1. MnP-type palladium monosilicide(010), 6.9 Å film: GGA-PBE mean NN distance 2.399 Å, film thickness measured between the outermost atomic centers 4.928 Å, shortest interatomic contact 2.373 Å
2. palladium thiophosphate (P-3m1), two-dimensional crystal, 3 layers: PBE+D3(BJ) mean NN distance 2.118 Å, thickness between the outermost atoms 23.39 Å, average layer-to-layer distance 7.308 Å
3. tetragonal ferrous sulfide, two-dimensional crystal, 2 layers: rVV10 (remark: doubtful) mean NN distance 2.184 Å, thickness between the outermost atoms 7.530 Å, average layer-to-layer distance 5.064 Å
4. In3N2As (Imm2), (100) surface, 3.7 Å film: GGA-PBEsol mean NN distance 2.152 Å, film thickness measured between the outermost atomic centers 3.851 Å, shortest interatomic contact 2.063 Å
5. As2 Ga4 In1 P3(11-20) (R3m), 6.0 Å film: GGA-PBEsol mean NN distance 2.378 Å, film thickness measured between the outermost atomic centers 4.664 Å, shortest interatomic contact 2.316 Å
6. Ge1 S2 Sb2 Te2 (R3m), two-dimensional crystal, 2 layers: rev-vdW-DF2 mean NN distance 2.833 Å, thickness between the outermost atoms 23.26 Å, average layer-to-layer distance 13.13 Å
7. Co3 O6 Pd2 Pt1(100) (C2/m), 14.7 Å film: GGA-PBEsol mean NN distance 1.900 Å, film thickness measured between the outermost atomic centers 13.41 Å, shortest interatomic contact 1.839 Å
8. Ge1 Ni1 Pt1 Si1(100) (Pmn2_1), 7.0 Å film: GGA-PBEsol mean NN distance 2.329 Å, film thickness measured between the outermost atomic centers 5.621 Å, shortest interatomic contact 2.221 Å
9. scandium aluminate(11-20) (R3c), 5.1 Å film: GGA-PBEsol mean NN distance 1.883 Å, film thickness measured between the outermost atomic centers 4.179 Å, shortest interatomic contact 1.796 Å
10. scandium phosphide, film with its surfaces parallel to the (001) planes, about 11 Å thick, with Y for the outermost Sc: GGA-PBE mean NN distance 2.653 Å, thickness between the outermost atoms 8.341 Å, nearest-neighbor distance between a substituted site and the rest of the film 2.659 Å
11. B3 zinc(II) oxide(110), 8.2 Å film: GGA-PBE mean NN distance 1.947 Å, film thickness measured between the outermost atomic centers 6.554 Å, shortest interatomic contact 1.878 Å
12. ordered Mg0.5Cd0.5S(11-20) (P3m1), 8.2 Å film: GGA-PBEsol mean NN distance 2.418 Å, film thickness measured between the outermost atomic centers 6.586 Å, shortest interatomic contact 2.372 Å
13. ordered Cd0.5Zn0.5Cl2 (P2/m), two-dimensional crystal, 2 layers: PBE+D3(BJ) mean NN distance 2.511 Å, thickness between the outermost atoms 8.765 Å, average layer-to-layer distance 5.889 Å
14. Cu1 Rb1 Te1(100) (P4/nmm), 9.4 Å film: GGA-PBE mean NN distance 2.858 Å, film thickness measured between the outermost atomic centers 7.641 Å, shortest interatomic contact 2.600 Å
15. GeSiCSn (P3m1), (11-20) surface, 7.4 Å film: GGA-PBEsol mean NN distance 2.050 Å, film thickness measured between the outermost atomic centers 6.896 Å, shortest interatomic contact 1.780 Å
16. tungsten sulfoselenide (P-3m1), two-dimensional crystal, 1 layer: PBE+D3(BJ) mean NN distance 2.455 Å, thickness between the outermost atoms 3.261 Å, lattice parameter a 3.221 Å